DFT results

Pd2F5 in P-1
functional: AM05
density of states within about 0.4 eV of the Fermi level: 0.510 states/eV per atom

V3SbRh12 in Im-3m
functional: PET-OMAD-S (machine-learned potential)
bulk modulus: 248 GPa

Sn4SO2Se3Te2 in Pm
functional: rev-vdW-DF2
volume: 26.1 Å³/atom

α-Cr, vanadium on a lattice site, 1 in 32
functional: r²SCAN
substitution energy: -0.36 eV

Nb14MoRh in P4/mmm, tungsten-on-niobium substitution (W_Nb) (site 1 of 5), 1 in 28
functional: r²SCAN
lattice constant a: 6.521 Å
lattice constant c: 6.546 Å
mean distance from the doped site to its 8 nearest neighbours: 2.805 Å
change in volume per atom: -0.406 %

NbGeAs(100) slab in P4/nmm, 7.1 Å film
functional: r²SCAN
density of states within about 0.2 eV of the Fermi level: 0.574 states/eV per atom

Fe6PdNi5 in Cmmm, neutral O interstitial, 36-atom cell
functional: r²SCAN
density of states within about 0.4 eV of the Fermi level: 0.604 states/eV per atom
spin polarisation near the Fermi level: -53.69 %
largest spin moment on one atom: 3.013 μB

Mg2Pd3Zn(101) slab in P4/mmm, 11.4 Å film
functional: r²SCAN
mean distance to the nearest neighbour: 2.633 Å
distance between the film's outermost nuclei: 10.42 Å
shortest distance between two atoms: 2.545 Å